HSEsol gives a sheet of monoclinic tantalum tin platinum sulfide (TaSnPtS$_{6}$) in #8 (2 layers) a density of electronic states g(E) within roughly 0.2 eV on either side of the Fermi level of 0.292 states/eV per atom.